Calculated properties

CaRhSi2 [Cmcm] / r2SCAN meta-GGA / 450 nm reflectance 40 % / 550 nm reflectance 42 % / 633 nm reflectance 53 % / 650 nm reflectance 55 %